Simulation summary

formula & space group & functional & average volume per atom [Å³ per atom] \\
\hline
In$_{3}$BN$_{4}$ & P3m1 & r2SCAN meta-GGA & 13.3 \\